| compound | space group | system | theory | remark | ⁹¹Zr quadrupole coupling constant CQ [MHz] |
|---|---|---|---|---|---|
| monoclinic ZrO2 | P2_1/c, No. 14 | La-vacancy pair (La_Zr–V_O), charge -2, spin 1/2, on the O site with 3 Zr at a mean 2.09 Å, about C1 symmetry, nucleus: Zr with 7 O at 2.11 to 2.26 Å, 3.27 Å from the atom with the most spin | PBEsol on HSE06 geometries | not checked against measurements | -16.4 |